Computed values

Within transition-state theory on optB88-vdW//r²SCAN+rVV10, the reaction O-H* + ZrCl4 → O-ZrCl3* + HCl at a full inhibitor layer of (dimethylamino)trimethylsilane (bound by SiMe3(NMe2) + H* → SiC3H9* + C2H7N; 2.5 per nm²), less one molecule per cell, on OH-terminated amorphous HfO₂ (6.7 OH nm⁻²) (lateral cell area 1.19 nm², under 10 Pa of gas) (remark: not checked against measurements; one patch of a glass that a learned potential made; with estimated vibrations) is found to have an E_a(from adsorbed state, 250 °C) in the Arrhenius rate law of 0.78 eV, a log10 of the first-order rate constant for reaction of the adsorbed species, in s⁻¹, at 250 °C of 5.6, a log10 of the reverse rate constant in s⁻¹ at 250 °C of 9.2 and a log10 of the reactive uptake coefficient at 250 °C of 0.0.
The reaction [C6H6N]* + ZrCl4 → Cl* + [C6H6N]ZrCl3 at a full inhibitor layer of aniline (bound by aniline → C6H6N* + ½ H2; 4.5 per nm²) on bare TiN(100) slab (lateral cell area 1.78 nm², under 10 Pa of gas) was studied in transition-state theory on r²SCAN+rVV10 (remark: not checked against measurements; from a constrained structure, not a true saddle; the constraint may raise the top; with estimated vibrations), where its E_a(from adsorbed state, 250 °C) in the Arrhenius rate law equals 1.40 eV, its log10 of the attempt frequency for reaction from the adsorbed state in s⁻¹ at 250 °C equals 13.1, its log10 of the first-order rate constant for reaction of the adsorbed species, in s⁻¹, at 250 °C equals -0.4 and its log10 of the reactive uptake coefficient at 250 °C equals -15.3.